Simulation summary

According to r2SCAN meta-GGA, a lithium atom occupying a gold lattice site in Au$_{4}$Ti [C2/m] (1/24 substitution) (remark: doubtful: the average over energy may be far from the value at the Fermi level itself, and can even change the other way) has a density of states within about 0.4 eV of the Fermi level of 0.647 states/eV per atom. At the TM level, a chlorine atom occupying a fluorine lattice site in F$_{3}$Ti [Pm$\bar{3}$m] (1/24 substitution) shows a density of states within about 0.4 eV of the Fermi level of 0.459 states/eV per atom, a spin polarisation near the Fermi level of 96.90 %, a net spin moment of the cell of 8 μB and a largest spin moment on one atom of 1.021 μB. At the r2SCAN meta-GGA level, a neutral H interstitial in BaMg2Ag4 [I4/mmm] (28-atom cell) shows a density of states within about 0.4 eV of the Fermi level of 0.355 states/eV per atom. According to r2SCAN meta-GGA, a neutral silver antisite on the aluminum site (next to 3 Ag and 9 Al) in Ag$_{3}$Al$_{5}$ [P2/m] (periodic cell with 32 atoms) has a density of states within about 0.4 eV of the Fermi level of 0.295 states/eV per atom. According to BEEF-vdW, the neutral antimony vacancy (site 1 of 4) in Sb$_{8}$Se$_{3}$ [C2/m] (periodic cell with 44 atoms) has a density of states within about 0.4 eV of the Fermi level of 0.240 states/eV per atom. At the DFT (PBEsol) level, a neutral zinc antisite on the strontium site in SrY$_{3}$Zn$_{4}$ [P4/mmm] (periodic cell with 32 atoms) shows a density of states within about 0.4 eV of the Fermi level of 0.804 states/eV per atom. At the DFT (PBEsol) level, a neutral native strontium interstitial in AlPd$_{2}$ScSr [I$\bar{4}$m2] (periodic cell with 25 atoms) shows a density of states within about 0.4 eV of the Fermi level of 0.705 states/eV per atom. At the DFT (PBEsol) level, an indium atom occupying a magnesium lattice site (14-fold site) in AgAu$_{4}$Mg$_{2}$Zn [P4/mmm] (1/8 substitution) shows a density of states within about 0.4 eV of the Fermi level of 0.263 states/eV per atom. At the HSEsol level, a neutral germanium antisite on the hafnium site in GeHfTi [I4/mmm] (periodic cell with 30 atoms) shows a density of states within about 0.4 eV of the Fermi level of 0.602 states/eV per atom. According to r2SCAN meta-GGA, As$_{2}$La$_{2}$SSc$_{4}$ [Cm] has a density of states within about 0.4 eV of the Fermi level of 0.909 states/eV per atom, a shear modulus (Hill average) of 32.27 GPa, a Young's modulus (Hill average) of 81.52 GPa, an energy of mixing from Sc6As2S and La6As2S in the C2/m structure of 85.58 meV/atom, a Poisson's ratio (Hill average) of 0.263 and a longitudinal speed of sound in a polycrystal of 4.538 km/s. According to HISS, LaN$_{4}$Ta$_{2}$ [Cmcm] has a density of states within about 0.4 eV of the Fermi level of 0.128 states/eV per atom. At the BEEF-vdW level, the neutral niobium vacancy (site 3 of 3) in Mo$_{4}$Nb$_{3}$ [R3m] (periodic cell with 28 atoms) shows a density of states within about 0.4 eV of the Fermi level of 0.745 states/eV per atom. According to DFT (PBEsol), the neutral calcium vacancy in Au$_{2}$CaMg$_{2}$ [P4/mmm] (periodic cell with 30 atoms) has a density of states within about 0.4 eV of the Fermi level of 0.436 states/eV per atom. According to r2SCAN+SOC, CaCu$_{6}$Sb$_{4}$ [P3] has a density of states within about 0.4 eV of the Fermi level of 0.357 states/eV per atom. According to MS-PBEl, a selenium atom occupying a sulfur lattice site in Bi$_{2}$Rh$_{3}$S$_{2}$ [I2$_{1}$3] (1/8 substitution) has a density of states within about 0.4 eV of the Fermi level of 0.485 states/eV per atom. At the PBEsol+SOC level, an antimony atom occupying a tin lattice site in a sheet of GeSe$_{4}$Sn (doped with 25% antimony) shows a density of states within about 0.4 eV of the Fermi level of 0.228 states/eV per atom. According to r2SCAN meta-GGA, Ag$_{2}$Mg$_{3}$Rh [P4/mmm] has a density of states within about 0.4 eV of the Fermi level of 0.294 states/eV per atom. According to optB88-vdW, Mg$_{14}$SbSi [P$\bar{6}$m2] has a density of states within about 0.4 eV of the Fermi level of 0.331 states/eV per atom. According to r2SCAN meta-GGA, Zn substituting for Au (next to 6 Au and 6 Cu) in Au7Cu2 [P-31m] (1 in 21) has a density of states within about 0.4 eV of the Fermi level of 0.281 states/eV per atom. According to r2SCAN meta-GGA, Cu$_{4}$FeS$_{4}$ [I$\bar{4}$2m] has a density of states within about 0.4 eV of the Fermi level of 0.353 states/eV per atom, a spin polarisation near the Fermi level of 61.97 % and a largest spin moment on one atom of 3.273 μB. At the HSEsol level, a neutral native tungsten interstitial in N$_{3}$W$_{2}$ [Cm] (periodic cell with 30 atoms) (remark: doubtful: the average over energy may be far from the value at the Fermi level itself, and can even change the other way) shows a density of states within about 0.4 eV of the Fermi level of 0.080 states/eV per atom. According to SG4, NiTi$_{3}$ [P4/mmm] has a density of states within about 0.4 eV of the Fermi level of 1.203 states/eV per atom. According to r2SCAN+rVV10, an iron atom occupying a vanadium lattice site (next to 3 Ge and 7 Si) in Ge$_{3}$Mo$_{2}$Si$_{5}$V$_{2}$ [Amm2] (1/6 substitution) has a density of states within about 0.4 eV of the Fermi level of 0.312 states/eV per atom. At the rVV10 level, Co$_{3}$NiS$_{4}$Se$_{4}$ [C2/m] shows a density of states within about 0.4 eV of the Fermi level of 0.689 states/eV per atom and an energy of mixing from Co3NiSe8 and Co3NiS8 in the C2/m structure of -0.251 meV/atom.